First-principles data

Within HSE, the neutral point defect Mn_{Ca} in Ca2MnSbO6 (C2/m, No. 12) (40 atoms/cell) (remark: not the ground state) is found to have a mean outward shift of the defect site's first shell of neighbours of -0.130 Å and a largest shift of a host atom of 0.239 Å.